## Ba7Sn4Sb3O21 (R-3m)
r2SCAN+rVV10 results
least plasma energy over polarisations: 2.26 eV
ratio of the second-greatest to the greatest of the three principal plasma energies: 1
share of sunlight that a flat surface absorbs: 63 %
transmittance of daylight through a film 10 nm thick: 94 %
plasmonic quality −ε1/ε2 at 633 nm: 0.00
reflectance at 633 nm: 5 %

## Po3Te2 (R-3m), (0001) facet
r2SCAN+rVV10 results
surface energy: 0.4 J/m²

## ordered SiTe0.5S1.5 (C2), temperature: 300
HSE06 results
lattice thermal conductivity along c at 300 K by the Boltzmann equation in HSE06: 9.75 W/(m K)

## NiBe5 (F-43m)
r²SCAN results
net moment: 0.0 μB per atom